crystal	space group	system	theory	remark	magnetization M [μB/atom]
TaFeSi(100) surface	Pnma	thickness t = 12.2 Å	r²SCAN+rVV10	doubtful	0.32